Computed values

Within transition-state theory on ωB97M-V//r²SCAN+rVV10, the etch step (*Ge)2(*SiH)SiH + HCl(g) → (*Ge)2SiHCl + *SiH2 (HCl breaking the Si-Si dimer bond; Ge in place of two of the site's Si neighbours) on Si(100)-(2×1), with one H on each dimer atom (1.18 nm² cell) (remark: r2SCAN+rVV10 missed its lab check on barriers) is found to have a log10 of the gas-surface reaction rate per open site in s⁻¹ at 1 Torr and 25 °C, gas phase as the initial state of -19.4, a log10 of the gas-surface reaction rate per open site in s⁻¹ at 1 Torr and 250 °C, gas phase as the initial state of -9.7, a log10 of the gas-surface reaction rate per open site in s⁻¹ at 1 Torr and 600 °C, gas phase as the initial state of -4.5 and a log10 k (k in s⁻¹) at 25 °C, starting from the adsorbed state of -12.9.
The reaction SiH3CH3(g) → SiH2CH3* + H* (dissociative adsorption) at the two atoms of one dimer (bare Ge and bare Ge) on clean Ge(001)-(2×1) under −3.0% biaxial strain (2.41 nm² cell) was studied in transition-state theory on rev-vdW-DF2//r²SCAN+rVV10 (remark: r2SCAN+rVV10 missed its lab check on barriers), where its common logarithm of the barrier-crossing frequency per free site, in s⁻¹, from the gas at 1 Torr and 300 °C equals -1.6, its common logarithm of the barrier-crossing frequency per free site, in s⁻¹, from the gas at 1 Torr and 400 °C equals -1.0, its common logarithm of the barrier-crossing frequency per free site, in s⁻¹, from the gas at 1 Torr and 500 °C equals -0.5, its log10 k (s⁻¹) for barrier crossing from the adsorbed state, 300 °C equals 6.0, its log10 k (s⁻¹) for barrier crossing from the adsorbed state, 400 °C equals 7.0 and its log10 k (s⁻¹) for barrier crossing from the adsorbed state, 500 °C equals 7.7.